r²SCAN gives rhombohedral InScZnO4 (R3m, No. 160) ((0001) plane strained biaxially by +2%) a mean electron effective mass of 0.28 m_e.

MS2 gives tetragonal Sr2Sc2O5 (P4/mmm, No. 123) a mean electron effective mass of 0.76 m_e.

vdW-DF-C09 gives Sr2PbO4 (I4/mmm) a mean electron effective mass of 0.39 m_e.

PBEsol gives tetragonal AgAlSiTe4 (I-4, No. 82) (+0.8% [001] uniaxial strain) a mean electron effective mass of 0.39 m_e.